Compound, Symmetry, Theory, Remark, Formation energy [eV per atom], experiment
MoTa2W5, P-4m2, revTPSS, -, -0.10, -
CsRbK2CuAs2, R3m, SCAN+rVV10, doubtful: it includes the strain energy of another functional's geometry, -0.39, -
CaLa2O6Ti, R-3, DFT-r2SCAN, -, -3.61, -
FeNiSe2, P-4m2, r²SCAN+rVV10, not the ground state; doubtful, -0.29, -
BiBr3Cl3HgRb, P1, DFT-PBEsol, -, -1.09, -
PSi, R3m, HSE06+D3(BJ), doubtful: it includes the strain energy of another functional's geometry, -0.15, PSi (Cmc21): formation enthalpy -61.9 kJ/mol (298 K)
Al5AsN3P, Imm2, DFT-HSE06, -, -0.87, -
Zr4C3N, P4/mmm, DFT-HSE06, doubtful: it includes the strain energy of another functional's geometry, -1.26, -
Hf2Sn3S4Se6, P3m1, PET-OMat-S+D3(BJ) (machine-learned potential), -, -0.86, -
Ag2GaInO4, P-6m2, MS0, doubtful: it includes the strain energy of another functional's geometry, -1.20, -
GeHf4S4Si3, I-42m, rVV10, -, -1.13, -
BrCl4In3Na2, C2/m, BLYP, -, -1.53, -
B2NbTi2, P4/mbm, r²SCAN+SOC, -, -0.61, -
FrAlS2, C2/c, MS1, -, -1.46, -
K2HSBr, P21/m, DFT-PBEsol, -, -1.22, -
AgAl2PdTi2, P-6m2, DFT-r2SCAN, -, -0.42, -